DFT results

At the r2SCAN level, La2FePt3As4 (P-4m2) shows a number of electrons in occupied 5d states per Pt atom of 8.8, a Pt 5d-band center vs. EF (occupied states) of -4.10 eV, a number of electrons in occupied 4s states per As atom of 1.6, an As 4s-band center vs. EF (occupied states) of -11.89 eV, a number of electrons in occupied 4p states per As atom of 3.6 and an As 4p-band center vs. EF (occupied states) of -4.46 eV.
At the r2SCAN level, HfNb2 (#139) shows a shear modulus of 27.1 GPa, a Young's modulus of 76.4 GPa, a Poisson coefficient of 0.41, a calculated density of 10.4 g/cm^3, a bulk modulus of 140 GPa and an AU of 5.4.